crystal; symmetry; case; method; remark; work function [eV]
Al2CoRu(110); P4/mmm; 8.2 Å thick film; DFT (PBEsol); -; 4.87
NiSi; -; (001) film, about 11 Å thick; DFT (PBE); -; 4.40
Al6NbTa(010); C2/m; 5.8 Å thick film; DFT (PBE); -; 4.38
TiSi(010); Cmmm; 10.3 Å thick film; DFT (PBE); -; 3.63
In2PAs; R-3m; (11-20) surface, 3.9 Å film; DFT (PBEsol); -; 4.67
BSb(110); F-43m; 5.5 Å thick film; DFT (PBEsol); -; 5.11
CoZr2P(010); P2_1/m; 7.3 Å thick film; RPBE; -; 3.03
Zr; -; (111) film, about 10 Å thick; RPBE; -; 4.14
β1-ZnNi(110); P4/mmm; 9.4 Å thick film; DFT (PBEsol); -; 4.55
WTaN2(11-20); P-6m2; 7.3 Å thick film; DFT (PBE); -; 4.52
Cu3Ba2LuO6(101); P4/mmm; 7.2 Å thick film; DFT (r2SCAN); -; 3.27
TiGeSi; C2/c; (001) surface, 10.8 Å film; DFT (PBEsol); -; 4.00
VSSe; P3m1; sheet, thickness 1 layer; DFT-LDA; doubtful; 5.06
RuIn3; P42/mnm; (001) surface, 7.2 Å film; DFT (PBEsol); -; 4.23
TiNbO4; I-4m2; (100) surface, 7.8 Å film; DFT (PBEsol); -; 3.82
WNbTe2S2; -; sheet; DFT (PBE); -; 4.90